PBEsol + transition-state theory with r2SCAN vibrations run on dizirconium silicide (Zr2Si) in I4/mcm, No. 140, 0.2 at% Zr above stoichiometry (remark: the same calculation in r2SCAN missed its lab check on diffusion in compounds; a lower path may exist) finished: local Arrhenius slope −k_B ∂ln D/∂(1/T) at 300 °C for net-transport, non-tracer D of Zr along c = 2.09 eV, log₁₀(D_c / cm² s⁻¹) for net Zr transport at 100 °C (non-tracer) = -34.0, log₁₀(D_c / cm² s⁻¹) for net Zr transport at 300 °C (non-tracer) = -24.0, log₁₀(D_c / cm² s⁻¹) for net Zr transport at 400 °C (non-tracer) = -21.3
r2SCAN + transition-state theory with r2SCAN vibrations run on Al3Zr4 in P6/mmm, No. 191, 0.2 at% Zr above stoichiometry (remark: this method missed its lab check on diffusion in compounds; leaves out a mechanism that could be faster; uses lower magnetic states in which it wasn't relaxed; a lower path may exist) finished: activation energy for net-transport (non-tracer) diffusion of Zr in the basal plane at 300 °C = 2.44 eV, log10[D_Zr (cm² s⁻¹)] for net mass transport, not tracer diffusion, at 100 °C, ⊥ c = -38.9, log10[D_Zr (cm² s⁻¹)] for net mass transport, not tracer diffusion, at 300 °C, ⊥ c = -27.4, log10[D_Zr (cm² s⁻¹)] for net mass transport, not tracer diffusion, at 400 °C, ⊥ c = -24.2, frequency factor D_0 for net zirconium transport perpendicular to the c axis (not tracer diffusion) = 1e-06 cm²/s, basal-plane activation volume ΔV* of the net-transport diffusion coefficient of Zr (not the tracer coefficient) = 0.65 atomic volumes